orthorhombic Mn8Sb3Si3 [Fmm2, No. 42] was studied in r²SCAN, with faces that a learned potential relaxed and DFT didn't, where its 5 nm particle formation energy from slabs optimized with a machine learning potential rather than DFT equals 0.007 eV atom⁻¹.